ThN(110)/SrNb<sub>2</sub>O<sub>6</sub>(101) / r²SCAN+rVV10 (remark: this method failed a lab check: work of separation) / work of separation 2.56 J/m²
BaHI(001)/MgF<sub>2</sub>(100) / r²SCAN+rVV10 / work of separation 0.375 J/m² / shortest distance across 3.01 Å / interface dipole -0.0255 eV
Sb<sub>2</sub>Se<sub>3</sub>(100)/ZnSe(110) / r²SCAN+rVV10 / work of separation 0.291 J/m² / shortest distance across 2.65 Å / interface dipole -0.825 eV
R-3m Al4C3(0001) on P42/mnm SnO2(101) / r²SCAN+rVV10 / work of separation 1.74 J/m² / shortest distance across 1.84 Å / interface dipole -1.65 eV
KNbO<sub>3</sub>(010)/Bi<sub>2</sub>O<sub>2</sub>Te(103) / r²SCAN+rVV10 / work of separation 0.918 J/m² / shortest distance across 1.93 Å / interface dipole 0.206 eV
CoSi<sub>2</sub>(111)/MgAl<sub>2</sub>Se<sub>4</sub>(0001), fit 2 / r²SCAN+rVV10 (remark: this method failed a lab check: work of separation) / work of separation 0.274 J/m²
Fm-3m SrO(100) on I-42d CaGeN2(100) / r²SCAN+rVV10 / work of separation 1.11 J/m² / shortest distance across 1.85 Å / interface dipole -2.65 eV
Ta<sub>2</sub>O<sub>5</sub>(110)/Ba<sub>4</sub>Sb<sub>2</sub>O(001) / r²SCAN+rVV10 / work of separation 1.23 J/m² / shortest distance across 2.54 Å / interface dipole -0.0814 eV
AlTaO<sub>4</sub>(010)/AlSb(110) / r²SCAN+rVV10 / work of separation 0.539 J/m² / shortest distance across 1.88 Å / interface dipole -1.33 eV
Mo(110)/SrGd<sub>2</sub>O<sub>4</sub>(100) / r²SCAN+rVV10 (remark: this method failed a lab check: work of separation) / work of separation 1.01 J/m²
Pt(111)/AlF<sub>3</sub>(01-12), fit 4 / r²SCAN+rVV10 (remark: this method failed a lab check: work of separation) / work of separation 0.360 J/m²
Al<sub>4</sub>C<sub>3</sub>(0001)/Ca<sub>2</sub>Si(100) / r²SCAN+rVV10 / work of separation 0.728 J/m² / shortest distance across 2.68 Å / interface dipole 0.481 eV
tetragonal YSi<sub>2</sub>(001)/BaPdS<sub>2</sub>(010) / r²SCAN+rVV10 (remark: this method failed a lab check: work of separation) / work of separation 0.756 J/m²
GaAs(110)/cubic CdS(110) / r²SCAN+rVV10 / work of separation 1.37 J/m² / shortest distance across 2.35 Å / interface dipole -0.0504 eV
MoN(0001) with a Bi(0001) overlayer / r²SCAN+rVV10 / work of separation 0.820 J/m² / contact angle 0 degrees / spacing 1.98 Å
Ta<sub>2</sub>C(01-11)/Co<sub>2</sub>Si(001) / r²SCAN+rVV10 / work of separation 3.91 J/m² / shortest distance across 1.87 Å / contact potential -0.220 eV
AgCoO<sub>2</sub>(0001)/Ta<sub>3</sub>N<sub>5</sub>(001), fit 2 / r²SCAN+rVV10 / work of separation 1.92 J/m² / shortest distance across 2.13 Å / interface dipole 0.148 eV
K(110) on Ta2C(01−11) (anti-CdI2 structure) / r²SCAN+rVV10 / work of separation 0.940 J/m² / work of adhesion (at most twice the metal's surface energy) 0.265 J/m² / contact angle 0 degrees / spacing 2.95 Å
TaB(001)/CaO(100) / r²SCAN+rVV10 (remark: this method failed a lab check: work of separation) / work of separation 1.44 J/m²
Pd(111)/Ti<sub>5</sub>Te<sub>4</sub>(110) / r²SCAN+rVV10 / work of separation 2.50 J/m² / shortest distance across 2.42 Å / contact potential 1.49 eV
RbTmO<sub>2</sub>(10-14)/Ba<sub>3</sub>W<sub>2</sub>O<sub>9</sub>(01-12) / r²SCAN+rVV10 / work of separation 0.559 J/m² / shortest distance across 2.39 Å / interface dipole -0.861 eV
Pm-3m TmIn3(100) on Pbca ZnAs(100) / r²SCAN+rVV10 (remark: this method failed a lab check: work of separation) / work of separation 1.43 J/m²
Cu<sub>3</sub>VSe<sub>4</sub>(110)/cubic ZnS(110) / r²SCAN+rVV10 / work of separation 0.790 J/m² / shortest distance across 2.19 Å / interface dipole -0.259 eV
F-43m ZrCoBi(100) on I-42m Cu2CdSiTe4(001) / r²SCAN+rVV10 / work of separation 1.95 J/m² / shortest distance across 2.53 Å / interface dipole -0.400 eV
ScPt(110)/V<sub>2</sub>O<sub>5</sub>(001) / r²SCAN+rVV10 (remark: this method failed a lab check: work of separation) / work of separation 2.58 J/m²
body-centered cubic W(111)/AlTi<sub>4</sub>N<sub>3</sub>(0001) / r²SCAN+rVV10 / work of separation 4.62 J/m² / shortest distance across 2.48 Å / contact potential -0.626 eV
MoB<sub>2</sub>(10-14)/AlGaN<sub>2</sub>(010) [wurtzite (10-10)] / r²SCAN+rVV10 (remark: this method failed a lab check: work of separation) / work of separation 2.33 J/m²
R3m GeTe(11-20) on Pnma SrHfO3(010) / r²SCAN+rVV10 / work of separation 0.699 J/m² / shortest distance across 1.90 Å / interface dipole 1.17 eV
TaIrTe<sub>4</sub>(001)/MoSi<sub>2</sub>(001) / r²SCAN+rVV10 / work of separation 0.703 J/m² / shortest distance across 2.66 Å / contact potential -0.108 eV
I-42m Ag2BaGeS4(001) on I4/mmm Ba2SnO4(001) / r²SCAN+rVV10 / work of separation 0.437 J/m² / shortest distance across 2.24 Å / interface dipole 1.78 eV
YCo<sub>5</sub>(10-10)/CuTe(001) / r²SCAN+rVV10 / work of separation 1.87 J/m² / shortest distance across 2.45 Å / contact potential -1.39 eV
TiC(100)/LaP(100), fit 2 / r²SCAN+rVV10 (remark: this method failed a lab check: work of separation) / work of separation 0.980 J/m²